First-principles data

Within hybrid DFT (HSE06), Sc2O2Te (P63/mmc) is found to have a calculated min. direct gap of 1.04 eV, a calculated E_g (with SOC) of 0.25 eV and a calculated minimum direct band gap with spin-orbit coupling of 0.74 eV.
Within hybrid DFT (HSE06), NpCaCsCl6 (P-31c) is found to have a calculated min. direct gap of 3.95 eV.
MgBa2H6 (P-3m1) was studied in hybrid DFT (HSE06), where its calculated min. direct gap equals 3.97 eV and its calculated E_g (with SOC) equals 3.89 eV.
RuLaSr2O6 (P21/c) was studied in DFT (r2SCAN), where its calculated min. direct gap equals 1.43 eV.
Within hybrid DFT (HSE06), EuNaCs2Br6 (Fm-3m) is found to have a calculated min. direct gap of 1.62 eV.
C12H12CoN4O4 (C2/c) was studied in hybrid DFT (HSE06), where its calculated min. direct gap equals 3.73 eV.
C18H24I2 (P-1) was studied in hybrid DFT (HSE06), where its calculated min. direct gap equals 4.46 eV, its calculated E_g (with SOC) equals 4.17 eV and its calculated minimum direct band gap with spin-orbit coupling equals 4.32 eV.
Gd3K3P4S16 (C2/c) was studied in hybrid DFT (HSE06), where its calculated min. direct gap equals 3.44 eV.
Within hybrid DFT (HSE06), 3R-tungsten disulfide is found to have a calculated min. direct gap of 2.32 eV, a calculated E_g (with SOC) of 1.45 eV and a calculated minimum direct band gap with spin-orbit coupling of 2.03 eV. As measured, it has a smallest direct gap of 2.06 eV (3R, 77 K, A exciton transition energy, exciton binding not added) and an optical gap of 2.07 eV (3R).
K2CsI3 (Immm) was studied in hybrid DFT (HSE06), where its calculated min. direct gap equals 4.90 eV, its calculated E_g (with SOC) equals 4.57 eV and its calculated minimum direct band gap with spin-orbit coupling equals 4.57 eV.
GeSbTe3 (R-3) was studied in hybrid DFT (HSE06), where its calculated min. direct gap equals 0.54 eV, its calculated E_g (with SOC) equals 0.34 eV and its calculated minimum direct band gap with spin-orbit coupling equals 0.34 eV.
Within hybrid DFT (HSE06), CaGaTaO5 (C2/c) is found to have a calculated min. direct gap of 5.35 eV, a calculated E_g (with SOC) of 5.28 eV and a calculated minimum direct band gap with spin-orbit coupling of 5.32 eV.
Within hybrid DFT (HSE06), Li2Cs2TeSe (P4mm) is found to have a calculated min. direct gap of 3.11 eV, a calculated E_g (with SOC) of 2.86 eV and a calculated minimum direct band gap with spin-orbit coupling of 2.87 eV.
Nb4ZrS8 (P63/mmc) was studied in hybrid DFT (HSE06), where its calculated min. direct gap equals 0.47 eV, its calculated E_g (with SOC) equals 0.23 eV and its calculated minimum direct band gap with spin-orbit coupling equals 0.45 eV.
ULiCsS3 (Cmcm) was studied in hybrid DFT (HSE06), where its calculated min. direct gap equals 2.73 eV.
Within hybrid DFT (HSE06), RhMnBaO6 (P312) is found to have a calculated min. direct gap of 1.24 eV.
Within hybrid DFT (HSE06), FrLuHgS3 (Cmcm) is found to have a calculated min. direct gap of 2.91 eV, a calculated E_g (with SOC) of 2.89 eV and a calculated minimum direct band gap with spin-orbit coupling of 2.89 eV.
Within hybrid DFT (HSE06), CaSbS2F (P4/nmm) is found to have a calculated min. direct gap of 0.24 eV, a calculated E_g (with SOC) of 0.14 eV and a calculated minimum direct band gap with spin-orbit coupling of 0.14 eV.
TmO2H (P21/m) was studied in hybrid DFT (HSE06) (remark: 4f levels left out), where its calculated min. direct gap equals 5.82 eV.
Na3Fe3(PO4)4 (C2/c) was studied in hybrid DFT (HSE06), where its calculated min. direct gap equals 3.76 eV.
C24H24N2O2 (P-1) was studied in hybrid DFT (HSE06), where its calculated min. direct gap equals 1.95 eV and its calculated E_g (with SOC) equals 1.62 eV.
NpK2CsO4 (C2/m) was studied in hybrid DFT (HSE06), where its calculated min. direct gap equals 2.81 eV.
C6H5ClIN (P212121) was studied in hybrid DFT (HSE06), where its calculated min. direct gap equals 4.03 eV, its calculated E_g (with SOC) equals 4.00 eV and its calculated minimum direct band gap with spin-orbit coupling equals 4.02 eV.
Within hybrid DFT (HSE06), Ca4BiO13P3 (P21/m) is found to have a calculated min. direct gap of 5.55 eV, a calculated E_g (with SOC) of 4.71 eV and a calculated minimum direct band gap with spin-orbit coupling of 4.71 eV.